{"compound": "ordered K0.5Na0.5Nd2Co2Si2", "space_group": "P4mm", "method": "r2SCAN+rVV10", "formation energy [eV per atom]": -0.53}
{"compound": "(0001)-oriented In2 N3 S6 Zr6 surface", "space_group": "R-3", "system": "slab: large", "method": "RPBE", "adsorption energy of H by RPBE [eV]": 0.98}
{"compound": "Au12 C21 Si2 Ti28", "space_group": "P-3", "method": "DFT (r2SCAN)", "density [g/cm³]": 8.38, "energy above competing phases [meV/atom]": 22, "cohesive energy [eV/atom]": 6.23, "states at Fermi level [per eV per atom]": 0.39}
{"compound": "F2 Ga8 O11", "space_group": "C2/m", "method": "r2SCAN+rVV10", "magnetic moment [μB per atom]": 0.00}
{"compound": "Al1 B1 N1 P1", "space_group": "R3m", "method": "r2SCAN+rVV10", "density [g/cm³]": 3.00, "energy above competing phases [meV/atom]": 186, "cohesive energy [eV/atom]": 5.50}
{"compound": "O14 Pb1 Re2 Te1 Zn2", "space_group": "P-31c", "method": "r2SCAN+rVV10", "bulk modulus [GPa]": 56}
{"compound": "Rh1 Te16 Zn15", "space_group": "I-42m", "method": "r2SCAN+rVV10", "largest atomic moment [μB]": 0.50, "magnetisation [T]": 0.01}
{"compound": "(1 0 1)-oriented potassium metavanadate surface", "space_group": "P4mm", "method": "r2SCAN+rVV10", "surface energy [J/m²]": 0.57}
{"compound": "MgCdS2", "space_group": "P212121", "method": "r2SCAN+rVV10", "density [g/cm³]": 3.41, "cohesive energy [eV/atom]": 3.50}
{"compound": "I4 Mg3 Sn1 Te2", "space_group": "R-3m", "method": "r2SCAN+rVV10", "formation energy [eV per atom]": -0.96}
{"compound": "Os1 S1 Sb1", "space_group": "Fdd2", "system": "temperature: 300", "method": "hybrid DFT (HSE06)", "lattice thermal conductivity along c at 300 K by the Boltzmann equation in HSE06 [W/(m K)]": 32.14}
{"compound": "(1 1 0)-oriented Cu2 Ga1 Sr2 surface", "space_group": "Immm", "method": "DFT (r2SCAN)", "work function [eV]": 2.16}
{"compound": "Co2 Ir6 Mn1", "space_group": "Cmcm", "method": "DFT (r2SCAN)", "density [g/cm³]": 18.26, "energy above competing phases [meV/atom]": 95, "cohesive energy [eV/atom]": 6.19, "states at Fermi level [per eV per atom]": 0.92}
{"compound": "Ba3 F48 P8 Ra1", "space_group": "Amm2", "method": "HSE06+D3", "calculated least direct gap [eV]": 9.59, "density [g/cm³]": 3.38}
{"compound": "Ni2 Ta1 Te3", "space_group": "P21/m", "method": "r2SCAN+rVV10", "calculated band gap [eV]": 0.00}
{"compound": "Ge1 Hf2 In1 Te2", "space_group": "P63/mmc", "system": "face: (0 0 1)", "method": "DFT (r2SCAN)", "mean surface energy of the equilibrium shape [J/m²]": 0.36, "share of the equilibrium shape on its main form of face [%]": 63, "flatness of the equilibrium shape": 3.23, "elongation of the equilibrium shape": 1, "share of the equilibrium shape on {001} [%]": 63}
{"compound": "Fe1 Ni1 Sn1", "space_group": "Cmcm", "method": "DFT (r2SCAN)", "magnetic moment [μB per atom]": 0.00}
{"compound": "ZrSnO3", "space_group": "P21/c", "method": "G0W0 from r2SCAN", "calculated excess of the least direct gap over the band gap by G0W0, before the exciton [eV]": 0.01}
{"compound": "(1 1 2)-oriented Ac2 Ir1 N3 surface", "space_group": "Immm", "method": "r2SCAN+rVV10", "surface energy [J/m²]": 1.36}
{"compound": "Cs3 Ir1 La1 O6", "space_group": "R-3c", "method": "a learned potential, on slabs that it relaxed and DFT didn't", "mean surface energy of the equilibrium shape, from slabs that a learned potential relaxed and DFT didn't [J/m²]": 0.47, "share of the equilibrium shape on its main form of face, from slabs that a learned potential relaxed and DFT didn't [%]": 68, "flatness of the equilibrium shape, from slabs that a learned potential relaxed and DFT didn't": 1, "elongation of the equilibrium shape, from slabs that a learned potential relaxed and DFT didn't": 2.57, "sphericity of the equilibrium shape, from slabs that a learned potential relaxed and DFT didn't": 0.84}
{"compound": "ordered Mg0.5Zn0.5Se", "space_group": "Pmn21", "method": "an optimally tuned hybrid with spin-orbit coupling", "calculated band gap [eV]": 3.78}
{"compound": "MgZr4C2N3", "space_group": "Immm", "method": "DFT (r2SCAN)", "magnetic moment [μB per atom]": 0.00}
{"compound": "L12 TiAl3", "space_group": "Pm-3m", "system": "(221) surface", "method": "DFT (r2SCAN)", "work function [eV]": 4.25}
{"compound": "Cl1 H1 Si2", "space_group": "P3m1", "method": "DFT (r2SCAN)", "formation energy [eV per atom]": -0.38}